| compound | symmetry | system | theory | remark | result |
|---|---|---|---|---|---|
| Sc5Co4Ga | P4/mmm | (110)-oriented surface, 8.8 Å film | HSE | doubtful | work function Φ 3.91 eV |
| hexagonal GeSb4Te7 | P-3m1 | Al substituting for Sb (site 2 of 2), 1 in 16 | MACE-MPA-0 (machine-learned potential) | doubtful: it includes the strain energy of another functional's geometry | substitution energy -0.41 eV |
| Ca2Ag3AuSi2S8 | P2 | - | r²SCAN | - | energy at which optical absorption first reaches 10 per micrometre 2.979 eV; reflectance at 589 nm 21.54 %; 589 nm refractive index 2.731; Im(ñ) at 589 nm 0.053; 193 nm refractive index 2.180; Im(ñ) at 193 nm 1.658 |
| Y4HfN5 | I4/m | (110) surface, 5.3 Å film | r²SCAN | - | calculated band gap E_g 0.00 eV |
| SrP2 | P2_1/c | (001)-oriented surface, 8.9 Å film | GGA-PBEsol | doubtful: the cells may differ in a second way, such as a distortion that only some of them made, so their differences needn't come from the stated change | γ_surf 0.72 J m-2 |
| V3Al | Fm-3m | (110) surface, 6.4 Å film | MS-PBEl | doubtful: it includes the strain energy of another functional's geometry | γ_surf 2.46 J m-2 |
| Pd3Ni | P6_3/mmc | - | r2SCAN-L | - | calculated band gap E_g 0.00 eV |
| BaBr2F8 | I-4 | - | r²SCAN | - | unit-cell edge length a 9.678 Å; unit-cell parameter c 8.006 Å |
| W3AgRh8 | P-1 | middle pair | r²SCAN | - | near-Fermi-level density of states (DOS, window half-width ≈ 0.4 eV) 0.676 states/eV per atom; defect pairing energy (negative when pairing is favourable) -0.104 eV |
| AgZnGa | - | (11-20)-oriented film, about 9 Å thick | BEEF-vdW | - | work function Φ 4.50 eV |
| Hf3RuCu2 | P4/mmm | Ru_{Cu} (q = 0) center, 24-atom cell, from the pure elements | SG4 | doubtful: it includes the strain energy of another functional's geometry | formation energy -1.40 eV |
| Ca2PtPd | Fm-3m | (110)-oriented surface, 7.3 Å film | HSE | doubtful: it includes the strain energy of another functional's geometry | γ_surf 0.81 J m-2 |
| Fe2Rh8PtAuGa4 | I4/mmm | - | r²SCAN | doubtful: it relaxed to a cell whose proportions differ from the given one's by over 8% | excess enthalpy over a mechanical mixture of P4/mmm FeRh4AuGa2 and P4/mmm FeRh4PtGa2 0.823 meV per atom; ν_VRH 0.367; polycrystalline longitudinal sound velocity 5.016 km s⁻¹; transverse sound velocity v_t of the polycrystalline aggregate 2.302 km s⁻¹; θ_D from the mean sound velocity 320.4 K |
| MoCS | Cmc21 | - | GGA-PBEsol | - | near-Fermi-level density of states (DOS, window half-width ≈ 0.4 eV) 0.222 states/eV per atom |
| Ge7SSe3Te3 | Cm | Al_{Ge} center (site 2 of 7), 1 in 28 | r²SCAN | - | substitution energy -0.21 eV |
| Cu2In5GaP4S4 | I-42m | - | r²SCAN | - | ΔE_f -0.51 eV per atom |
| PdGaF6 | P-1 | - | r²SCAN | - | ΔE_f -2.09 eV per atom |
| BaSrPd2Zn2 | P-3m1 | Sr_{Ba} (q = 0) center, 24-atom cell | GGA-PBEsol | - | near-Fermi-level density of states (DOS, window half-width ≈ 0.4 eV) 0.411 states/eV per atom |
| V3C | Pmmn | (100)-oriented surface, 6.2 Å film | GGA-PBEsol | - | γ_surf 2.91 J m-2 |
| YNi4Zn8 | C2/m | - | optPBE-vdW | - | near-Fermi-level density of states (DOS, window half-width ≈ 0.4 eV) 0.520 states/eV per atom |
| ScHf2Co4Si4 | C2/m | neutral Hf vacancy, 33-atom cell | r²SCAN | - | near-Fermi-level density of states (DOS, window half-width ≈ 0.4 eV) 0.652 states/eV per atom |
| Nb8Ge | Fmmm | Ge_{Nb} (q = 0) center (next to 2 Ge and 12 Nb), 36-atom cell, Ge-rich | HSE | doubtful: it includes the strain energy of another functional's geometry | formation energy -1.31 eV |
| Pd5AgP | P4/mmm | Pt substituting for Ag, 1 in 4 | HSE | - | near-Fermi-level density of states (DOS, window half-width ≈ 0.4 eV) 0.365 states/eV per atom |
| Bi2Sb2STe5 | P2/m | 2D sheet, 2 layers | rVV10 | - | calculated direct band gap 0.500 eV |
| Sc4FeCoSi2Ge2 | Cm | - | GGA-PBEsol | - | ΔE_f -0.88 eV per atom |
| Hf2ZrC2N | P3m1 | (11-20)-oriented surface, 9.8 Å film | MS-B86bl | - | work function Φ 3.00 eV |
| MgAl2Se4 | I-4 | I_{Se} center, 1 in 20 | GGA-PBEsol | - | substitution energy 2.08 eV |
| Co2Al5 | P6_3/mmc | vanadium-on-Al substitution (next to 6 Al and 6 Co), 1 in 20 | r²SCAN | - | near-Fermi-level density of states (DOS, window half-width ≈ 0.4 eV) 0.315 states/eV per atom |
| YNi4Ga2Al | R-3m | (11-20) surface, 4.0 Å film | HISS | - | near-Fermi-level density of states (DOS, window half-width ≈ 0.2 eV) 0.494 states/eV per atom |
| YAu2Al2 | I4/mmm | (100) surface, 6.1 Å film | r²SCAN | - | work function Φ 4.04 eV |
| Cu3AsS4 | I-42m | Pd_{Cu} center (site 1 of 2), 1 in 15 | HSE | - | near-Fermi-level density of states (DOS, window half-width ≈ 0.4 eV) 0.080 states/eV per atom |
| Ca3SiO | Imma | Cr_{Ca} center (10-fold site), 16.7% Cr | SCAN+rVV10 | - | calculated electronic gap between occupied and empty levels 0.000 eV |